{"formula": "cubic Cu16Au3AgHf4", "sg": "P-43m", "xc": "GAM", "remark": "doubtful: it includes the strain energy of another functional's geometry", "energy of mixing from HfAuCu4 and HfAgCu4 in the F-43m structure [meV/atom]": -0.459}